SnNb3S6 (P6_3/mcm, No. 193)
functional: r²SCAN
Sn c-axis RMS displacement at 298 K: 0.122 Å
298 K rms displacement ⟨u_⊥c²⟩^(1/2) of tin atoms: 0.114 Å
Nb c-axis RMS displacement at 298 K: 0.074 Å
298 K rms displacement ⟨u_⊥c²⟩^(1/2) of niobium atoms: 0.063 Å
S c-axis RMS displacement at 298 K: 0.081 Å
298 K rms displacement ⟨u_⊥c²⟩^(1/2) of sulfur atoms: 0.075 Å